## amorphous SiO2 with 4.1 OH per 100 Å² of surface, bis(ethylcyclopentadienyl)ruthenium adsorbed on a full inhibitor layer of (diethylamino)trimethylsilane (bound by SiMe3(NEt2) + H* → SiC3H9* + C4H11N; 2.8 per nm²), less one molecule per cell,, surface cell area 1.45 nm²
transition-state theory on ωB97M-V//r²SCAN+rVV10 results
remark: not checked against measurements; one patch of a glass that a learned potential made; the slab has a lower form; with estimated vibrations
Arrhenius activation energy for molecular desorption (250 °C): 0.82 eV
log10 k_des (k_des in s⁻¹) for desorption of the intact molecule at 150 °C: 8.4
log10 k_des (k_des in s⁻¹) for desorption of the intact molecule at 250 °C: 10.3
log10 k_des (k_des in s⁻¹) for desorption of the intact molecule at 350 °C: 11.6

## bare Ru(0001), 1-hexyne adsorbed, 1.01 nm² cell
transition-state theory on r²SCAN+rVV10 results
Arrhenius activation energy for molecular desorption (250 °C): 3.70 eV
log10(ν_des / s⁻¹) for desorption of the intact molecule at 250 °C: 19.0
log10 k_des (k_des in s⁻¹) for desorption of the intact molecule at 150 °C: -25.0
log10 k_des (k_des in s⁻¹) for desorption of the intact molecule at 250 °C: -16.6
log10 k_des (k_des in s⁻¹) for desorption of the intact molecule at 350 °C: -10.9
log10 k_des (k_des in s⁻¹) for desorption of the intact molecule at 450 °C: -6.8

## amorphous Si3N4 with 4.3 NH2 and 4.3 NH per nm², 1,2-ethanedithiol adsorbed, 1.16 nm² cell
transition-state theory on r²SCAN+rVV10 results
remark: not checked against measurements; one patch of a glass that a learned potential made; the slab has a lower form
Arrhenius activation energy for molecular desorption (250 °C): 0.69 eV
log10(ν_des / s⁻¹) for desorption of the intact molecule at 250 °C: 16.5
log10 k_des (k_des in s⁻¹) for desorption of the intact molecule at 150 °C: 8.2
log10 k_des (k_des in s⁻¹) for desorption of the intact molecule at 250 °C: 9.8
log10 k_des (k_des in s⁻¹) for desorption of the intact molecule at 350 °C: 10.9
log10 k_des (k_des in s⁻¹) for desorption of the intact molecule at 450 °C: 11.6

## chlorinated monoclinic HfO2(-111), with 2.3 terminal Cl and 6.9 bridging Cl per nm², MoOCl4 adsorbed, 1.31 nm² cell
transition-state theory on ωB97M-V//r²SCAN+rVV10 results
remark: not checked against measurements; includes the strain of a crowded layer
Arrhenius activation energy for molecular desorption (250 °C): 0.60 eV
log10 k_des (k_des in s⁻¹) for desorption of the intact molecule at 150 °C: 9.6
log10 k_des (k_des in s⁻¹) for desorption of the intact molecule at 250 °C: 11.0
log10 k_des (k_des in s⁻¹) for desorption of the intact molecule at 350 °C: 12.0
log10 k_des (k_des in s⁻¹) for desorption of the intact molecule at 450 °C: 12.6